1. Ga₂AlP₃(11-20) (P3m1), 5.8 Å film: PET-MAD-S 1.6 (machine-learned potential) surface energy 0.98 J/m²
2. HfMoN₂(11-20) (P-6m2), 5.9 Å film: GGA-PBE density of states within about 0.2 eV of the Fermi level 0.664 states/eV per atom
3. TaN (P6₃/mmc), In_Ta center (site 1 of 2), 1 in 16: GGA-PBE density of states within about 0.4 eV of the Fermi level 0.242 states/eV per atom
4. MoFePtNi (P4mm), (110) surface, 7.6 Å film: GGA-PBE surface energy 2.26 J/m²
5. orthorhombic BaF₂(001) (Pnma), 4.0 Å film: PET-OMAD-S (machine-learned potential) surface energy 0.37 J/m² [experimental value: BaF2 (phase not stated): surface energy 0.28 J/m² (78 K)]
6. CuPt-ordered In₂PAs: PBE+D3(BJ) calculated band gap 0.24 eV
7. Ga6TeSe2S3, sheet: GGA-PBE (remark: doubtful) electron affinity 3.86 eV
8. Al5InGa2N6As2 (Imm2): GGA-PBEsol volume 13.8 Å³ per atom